Computed values

Calculations on cyclo[C(CHCH)CHCHCHCHCH] adsorbed on Mo(321) with rev-vdW-DF2 yield a nearest-neighbour C_ads–Mo_surf distance of 2.20 angstrom and a longest carbon-carbon bond length in the adsorbate of 1.48 angstrom.